Computed values

| Formula | Space group | System | Functional | Remark | Result |
|---|---|---|---|---|---|
| zinc-blende SiGe | - | vacancy-H pair (v_Si–H_i), ordered-alloy cell, N↑ − N↓ equivalent to 2 μB with defect charge -1 and 1 μB with defect charge -2 | DFT (r2SCAN) | the spin is unsure; this method missed its lab check | trap level E_t − E_v (1-/2-) 0.66 eV; trap depth E_c − E_t (1-/2-) 0.12 eV |
| B4 ZnO | - | Ag-Li pair (Ag_Zn–Li_Zn), charge 0, spin 1, about Cs symmetry, nucleus: Zn with 4 O at 1.95 to 2.01 Å, 3.26 Å from the atom with the most spin | hybrid DFT (HSE06) | the isotropic part lacks core polarization | principal component of A(⁶⁷Zn) with the smallest absolute value -4.11 MHz; ⁶⁷Zn principal hyperfine coupling constant (intermediate in magnitude) -5.76 MHz; principal component of A(⁶⁷Zn) with the largest absolute value -5.95 MHz |
| cubic Y2O3 | Ia-3, no. 206 | vacancy-H pair (v_Y–H_i), charge -2, C1 symmetry, local vibrational mode: the highest of 3 found about its light atoms, mainly a stretch of O-H | DFT (r2SCAN) | - | mode frequency (harmonic) 3578 cm⁻¹; wavenumber ν̃ in the harmonic approximation for ²H on the defect's H site 2606 cm⁻¹; ω_harm (¹⁶O→¹⁸O, one O at 0.97 Å from defect H) 3567 cm⁻¹ |
| O interstitial near the interfaces of a Hf0.5Zr0.5O2/SiO2/Si(001) gate stack | - | 0.2 Å into the amorphous SiO2 from interface 3, the second interface of SiO2 with Hf0.5Zr0.5O2, bonded to 1 Hf + 2 Si at charge -2, Fermi level at the VBM of Si, against O2 molecules | DFT (r2SCAN) | one site in one model; not checked against measurements | formation energy (q = -2) -2.49 eV |
| amorphous Ga-Zn oxide (Ga:Zn = 1:1) | - | O atom (bonded to 2 Ga and 1 Zn; 3.68 Å from the defect) at interstitial H (charge +1; as a hydroxyl; nearest metals Ga at 2.4 Å, Ga at 2.4 Å, Zn at 2.5 Å, Zn at 2.6 Å and Zn at 2.9 Å) | HSE06 on r2SCAN geometries | such values missed their lab check; a learned potential made the glass | nuclear quadrupole coupling constant C_Q of ¹⁷O 5.76 MHz |
| SiHMe3 adsorbed on a free monolayer of WS2 | - | adsorbed without dissociation, 0.72/nm² | r2SCAN+rVV10 | - | energy cost of deforming the surface to its adsorbed geometry 0.00 eV; ΔE_def of the adsorbate 0.00 eV; interaction energy of adsorbate and substrate frozen in their adsorbed geometries -0.32 eV; E_ads,nl (nonlocal dispersion part of the adsorption energy) -0.27 eV |
| rutile TiO2 with 2 Sc for Ti and 1 W for Ti in 16 formula units | - | lowest arrangement found, stress-free, space group Cm, the ideal rutile cell's axes a ≤ b, single domain at 0 K and fixed strain | DFT (PBEsol) | the same calculation in r2SCAN+rVV10 missed its lab check; the rutile cell can't hold a distortion that may lower it; functionals disagree on how polar it is; undoped rutile TiO2 comes out much too soft | lowest principal static dielectric constant 150; median eigenvalue of the static permittivity tensor ε_s 236; largest principal zero-frequency dielectric constant 279 |
| an Al vacancy near the interface of pseudomorphic Al0.5Ga0.5N on GaN(0001) | - | 4.1 Å into the Al0.5Ga0.5N from interface 1, the Ga face, (0001), of GaN against Al0.5Ga0.5N, at a site bonded to 4 N, Fermi level at the VBM of GaN, against fcc Al | HISS | one site in one model; a hybrid's energy for a metal is a doubtful reference; not checked against measurements | formation energy (q = 0) 10.03 eV; formation energy (q = -1) 11.72 eV; formation energy (q = -2) 13.96 eV; formation energy (q = -3) 16.54 eV |
| indium gallium oxide (amorphous, 1 In per 1 Ga) | - | O atom (bonded to 2 In and 2 Ga at 1.89 to 2.22 Å), quenched sample no. 7, free of defects | r2SCAN with semicore states | such values missed their lab check; a learned potential made the glass | nuclear quadrupole coupling constant C_Q of ¹⁷O -1.76 MHz |
| bixbyite In2O3 | Ia-3 | interstitial N, net spin 2 μB at charge +1 and 1 μB at charge 0 | DFT (r2SCAN) | the host also self-traps holes; such barriers missed their lab check, and real ones can be far lower | hole capture barrier E_b (classical, CCD, initial charge state q = 0) 0.12 eV |
| an extra Co atom in phosphosilicate glass with one P to eight Si | - | charge 0, mean over cells | PBEsol on r2SCAN geometries | not checked against measurements; the glass is a bond-switching model; a lower path may be missing | effective migration barrier over 10 Å, measured from the lowest site 2.08 eV |
| near-interface Si dangling bond (three N neighbours) with an extra H, Si3N4 on polar-face GaN | - | 5.1 Å deep in a-Si3N4 on N-face GaN (000-1), interface 2 | DFT (r2SCAN) | one site in one model; a lower structure may be missing; not checked against measurements | H passivation (binding) energy vs. interstitial H at 1.8 Å depth in amorphous Si3N4, E_F − E_V = E_g/2 in GaN, positive if bound -0.02 eV; E_b,H (positive if bound) w.r.t. interstitial H 1.8 Å into amorphous Si3N4 at E_F = E_C(GaN) 1.16 eV |